Simulation summary

Formula; Symmetry; Case; Functional; Remark; Result
MoWPt4; C2/m; -1.6% biaxial strain in the (100) plane; MGGAC; -; density of states within about 0.2 eV of the Fermi level 0.534 states/eV per atom
monoclinic sodium ruthenium oxide NaRuO₃; P2₁/m, No. 11; -; LDA; -; "density of states within about 0.2 eV of the Fermi level 0.626 states/eV per atom; largest spin moment on one atom 0.018 μB"
tetragonal intermetallic La₅CoSn; P4/mmm, No. 123; -; r2SCAN; -; density of states within about 0.2 eV of the Fermi level 1.161 states/eV per atom
UIr2Ge2; I4/mmm; +2% biaxial strain in the (001) plane; v2-sregTM; not the ground state; "density of states within about 0.2 eV of the Fermi level 1.352 states/eV per atom; spin polarisation near the Fermi level 66.30 %; largest spin moment on one atom 2.233 μB"
Nb3In; Pm-3n; +1.5% uniaxial strain along [110], other dimensions held; PBEsol; -; "density of states within about 0.2 eV of the Fermi level 1.539 states/eV per atom; energy relative to the unstrained cell 1.086 meV/atom; uniaxial stress, positive in tension 2.071 GPa"
trigonal TiPt₂Se₃Te₃; P3m1, No. 156; -; rev-vdW-DF2; -; density of states within about 0.2 eV of the Fermi level 0.339 states/eV per atom
Mn4GaZn; Cmmm; on the lattice of Mn4GaAl; PBEsol; -; density of states within about 0.2 eV of the Fermi level 0.884 states/eV per atom
cubic calcium cadmium nitride Ca₆Cd₂N; Fm3̄m, No. 225; +0.5% isotropic strain within the (111) plane; HSE06; -; "density of states within about 0.2 eV of the Fermi level 0.577 states/eV per atom; energy relative to the unstrained cell 0.319 meV/atom; mean in-plane stress, positive in tension 0.351 GPa"
orthorhombic hafnium niobium phosphide HfNb₂P; Cmcm, No. 63; -; PBEsol; -; density of states within about 0.2 eV of the Fermi level 0.456 states/eV per atom
orthorhombic vanadium disulfide; Fmm2, No. 42; -; LDA; -; "density of states within about 0.2 eV of the Fermi level 1.032 states/eV per atom; mean Fermi velocity 1.947 10⁵ m/s; largest spin moment on one atom 0.001 μB"
tetragonal intermetallic V₂Pt₃; I4/mmm, No. 139; -; PBEsol+SOC; -; density of states within about 0.2 eV of the Fermi level 0.707 states/eV per atom
monoclinic Sc₄PAsBi₂; P2/m, No. 10; -1% isotropic strain within the (010) plane; PBEsol; -; "density of states within about 0.2 eV of the Fermi level 0.344 states/eV per atom; energy relative to the unstrained cell 1.820 meV/atom; mean in-plane stress, positive in tension -1.341 GPa"
Co7Au2; P-31m; -; r2SCAN; -; "density of states within about 0.2 eV of the Fermi level 0.765 states/eV per atom; spin polarisation near the Fermi level -65.95 %; largest spin moment on one atom 2.103 μB"
tetragonal intermetallic PtCuAl₆; P4/mmm, No. 123; under 12 GPa; LDA (VWN); -; density of states within about 0.2 eV of the Fermi level 0.345 states/eV per atom
trigonal intermetallic Ru₇Rh₂Ni; P3m1, No. 156; -1.5% isotropic strain within the (0001) plane; HISS; -; "density of states within about 0.2 eV of the Fermi level 0.619 states/eV per atom; energy relative to the unstrained cell 13.24 meV/atom; mean in-plane stress, positive in tension -11.54 GPa"
ZrIrNiSn; R3m; -; TASK; -; "density of states within about 0.2 eV of the Fermi level 0.685 states/eV per atom; mean Fermi velocity 3.473 10⁵ m/s"